Calculated properties

Compound & System & Functional & Remark & Estimated proportion of the projected density of states (PDOS) at EF due to Ta [%] & Estimated proportion of the projected density of states (PDOS) at EF due to N [%] & Estimated proportion of the projected density of states (PDOS) at EF due to O [%] \\
\hline
amorphous Ta45N30O25 & melt-quenched & r²SCAN on PBEsol geometries & a learned potential made the glass & 88 & 7 & 5 \\